Simulation summary

amorphous Ga2O3, Ga atom (bonded to 5 O; to 4 O without the defect; 2.35 Å from the defect) at interstitial H (charge +1; as a hydroxyl; nearest metals Ga at 2.3 Å, Ga at 2.4 Å, Ga at 2.5 Å, Ga at 2.7 Å and Ga at 3.1 Å); DFT-r2SCAN (remark: such values missed their lab check; a learned potential made the glass); quadrupole coupling C_Q of ⁷¹Ga -7.5 MHz; field-gradient asymmetry η 0.45
a-Al2O3 with an OH site density of 7.2 sites/nm², reaction O-H* + SiCl4 → O-SiCl3* + HCl, 10 Pa gas pressure, 1.11 nm² cell; transition-state theory on r2SCAN+rVV10 (remark: not checked against measurements; one patch of a glass that a learned potential made; other bonds change too; the slab has a lower form); Arrhenius activation energy of desorption of the gaseous product (250 °C) 0.40 eV; log10 of the prefactor of desorption of the gaseous product in s⁻¹ (250 °C) 15.1; log10 of the rate constant of desorption of the gaseous product in s⁻¹ (250 °C) 11.3
unsupported 6-cation-layer (100) slab cleaved from ferroelectric o-Hf0.5Zr0.5O2 (Pca21), clean slab, biaxial strain of +3%, polar axis along c, alternating Hf/Zr layers; PBEsol on r2SCAN+rVV10 geometries (remark: not checked against measurements; it may have no barrier to the lower form; only metastable); surface energy (mean of both faces, relative to the equally strained crystal) 1.7 J/m²; energy relative to the bulk monoclinic (P21/c) phase without strain 613.6 meV per cation; vacuum level at the polarization's positive face minus that at its negative face 0.43 eV
free-electron attachment to vapor-phase CF2ClCF2Cl releasing one fluorine atom and leaving CF2ClCFCl⁻ as a loosely bound adduct of its fragments, parent molecule: 1,2-dichlorotetrafluoroethane; PBE0-D3(BJ)//ωB97X-D3(BJ) (remark: not checked against measurements); thermochemical threshold energy at 0 K 2.37 eV
W(110) (clean surface), reaction Mo(CO)6 → Mo(CO)5* + CO* at a full inhibitor layer of thiophene (bound by thiophene → C4H4S*; 2.7 per nm²), 10 Pa gas pressure, 1.48 nm² cell; transition-state theory on r2SCAN+rVV10 (remark: not checked against measurements; from a constrained structure, not a true saddle; the top may be a constrained point on the way into the layer; with estimated vibrations); log10 of the prefactor of the reaction from the adsorbed state in s⁻¹ (250 °C) 10.4; log10 of the rate constant of the reaction from the adsorbed state in s⁻¹ (250 °C) 3.6
a-Ta2O5 with an OH site density of 4.7 sites/nm², reaction C5H7O2* + H2O → Hacac + OH* at a full inhibitor layer of acetylacetone (enol) (bound by Hacac + OH* → C5H7O2* + H2O; 3.1 per nm²), 10 Pa gas pressure, 1.27 nm² cell; transition-state theory on ωB97M-V//r2SCAN+rVV10 (remark: r2SCAN+rVV10 missed its lab check on layers' densities and losses; one patch of a glass that a learned potential made; the loss may only thin the layer; the slab has a lower form; the top comes before the co-reactant splits; with estimated vibrations); log10 of the net rate per site in s⁻¹, ignoring competing reactions (150 °C) -6.5; log10 of the net rate per site in s⁻¹, ignoring competing reactions (250 °C) -3.8; log10 of the net rate per site in s⁻¹, ignoring competing reactions (350 °C) -2.0; log10 of the net rate per site in s⁻¹, ignoring competing reactions (450 °C) -0.7
reactant complex for MoOF4 + cyclo[NHSiH2NHSiH2] → MoO(NHSiH2NHSiH2F)F3 in the gas phase, singlet; second reactant: a molecular model of a silazane ring of two Si; surface modeled: silicon nitride; ωB97X-D3(BJ); Mo-F distance (bond that the reaction breaks) 1.86 Å; Mo-F Mayer bond order (bond that the reaction breaks) 0.89; Si-N distance (bond that the reaction breaks) 1.79 Å; Si-N Mayer bond order (bond that the reaction breaks) 0.90; Mo-N distance (bond that the reaction forms) 2.39 Å; Mo-N Mayer bond order (bond that the reaction forms) 0.38
pristine AlN(10-10), Si atom (in C4H12NSi; bonded to 2 C and N, and to N of the surface) of reacted SiMe3(NMe2) (split into C4H12NSi (on Al and N) and CH3 (on Al)), 1.08 nm⁻² coverage; HSE06 ΔSCF on r2SCAN+rVV10 geometries (remark: its lab check passed, but had no case like this; other products may be lower); core-level Si 2p3/2 binding energy (from the vacuum level of the adsorbate-free surface, calibrated to one measured line) 106.31 eV